Calculated properties

1. Ba3Fe8Ge2As6 (#38): r²SCAN magnetic moment 0.00 μB per atom